DFT results

Y8Sb3Te4 (space group C2/m, #12), Se_Te defect (site 3 of 3), substitution level 1/8 | PBEsol | N(E) within ~0.4 eV of E_F: 0.462 states/eV per atom
Ca2BiSb (space group R3m), neutral Bi interstitial, 32-atom cell, from the pure elements | HSE06 (remark: doubtful: it includes the strain energy of another functional's geometry) | E_f: 1.0 eV
Nb6Cu7 (space group R-3m), (10-11) surface, 12.6 Å film | r2SCAN | N(E) within ~0.2 eV of E_F: 0.903 states/eV per atom
YScPd (space group Pnma, #62) | MACE-MPA-0 (machine-learned potential) | K_0: 69 GPa
Sc2Se3 (scandium(III) selenide) (space group P-3m1, #164), freestanding sheet, thickness of 3 layers | rev-vdW-DF2 | CBM depth below vacuum: 5.2 eV
ScZr2Au6 (space group C2/m), neutral Sc-on-Zr antisite, 27-atom cell, from the pure elements | r2SCAN | E_f: -0.5 eV
(001) TiCuSb surface (space group I4/mmm, #139), 6.7 Å thick | r2SCAN | mean nearest-neighbour (NN) spacing: 2.726 angstrom | slab thickness between the outermost nuclei: 4.265 angstrom | shortest interatomic distance: 2.697 angstrom
Sr9Al8SnSi18 (space group C2/m, #12), small pair separation | r²SCAN+SOC (remark: doubtful: it includes the strain energy of another functional's geometry) | energy of the pair relative to the two isolated defects: 0.063 eV
chalcopyrite CdSnP2 (space group I-42d) | MS1 | volume per atom: 26 A^3/atom
Cu2ZnSnS4 (CZTS) (space group I-4, #82), Ge_Zn defect, substitution level 1/4 | HISS | calculated largest energy gap near the Fermi level: 1.374 eV | calculated energy gap between occupied and unoccupied states: 1.374 eV
CoNi3Cu3 (space group R3m), Ag substituting for Cu (next to 9 Cu and 3 Ni), 8.33% Ag | r2SCAN | lattice constant a: 2.499 angstrom | cell parameter along the c axis: 43.37 angstrom | mean dopant-site bond length (CN = 12): 2.555 angstrom | relative change in mean atomic volume: 2.116 %
Hf3Ti7Ga3Sb3 (space group P-62m, #189) | r²SCAN+SOC | N(E) within ~0.4 eV of E_F: 0.688 states/eV per atom
ZnCPN (space group Fdd2, #43) | r2SCAN | formation enthalpy: 0.1 eV per atom
(100) UIr2Ge2 surface (space group P4/nmm, #129), 4.1 Å thick | LDA (remark: not the ground state) | γ_surf: 1.4 J/m²
zinc blende magnesium selenide (space group F-43m, #216), Te_Se defect, substitution level 1/27 | HSE06 | calculated largest energy gap near the Fermi level: 3.442 eV | calculated energy gap between occupied and unoccupied states: 3.442 eV [observed: undoped MgSe (zinc blende, F-43m): band gap 4.05 eV (300 K)]
(110) CoNiZnGe surface (space group F-43m, #216), 4.0 Å thick | HSE12s | vacuum work function: 4.6 eV
ZrCoSi (space group P4/nmm, #129) | PBEsol | formation enthalpy: -0.9 eV per atom
D022 niobium trialuminide, Zr_Al defect (site 1 of 2), substitution level 1/27 | MS-B86bl (remark: doubtful: it includes the strain energy of another functional's geometry) | substitution energy: 0.9 eV
(010) IrIn2BiO8 surface (space group Cmmm, #65), 6.9 Å thick | HSE06 (remark: not the ground state) | CBM depth below vacuum: 5.9 eV
PdNiCuGa (space group I-4m2, #119), Si_Ga defect, substitution level 1/8 | r2SCAN | lattice constant a: 3.838 angstrom | cell parameter along the c axis: 6.793 angstrom | mean dopant-site bond length (CN = 12): 2.583 angstrom | relative change in mean atomic volume: -0.531 %
HfB (hafnium monoboride) (space group Cmcm, #63), (001) facet, 11.2 Å thick | PBEsol | N(E) within ~0.2 eV of E_F: 0.599 states/eV per atom
Zr3Ti5N8 (space group F222, #22), P_N defect (site 2 of 5), substitution level 1/16 | TM | N(E) within ~0.4 eV of E_F: 0.426 states/eV per atom
GaAl6N3P4 (space group R3m, #160), neutral V_Al defect (site 5 of 6), 42-atom supercell, referenced to the pure elements | LDA (remark: doubtful: it includes the strain energy of another functional's geometry) | E_f: 3.0 eV
RhPt2Cu4Ni (space group I4/mmm, #139) | r2SCAN | volume per atom: 13 A^3/atom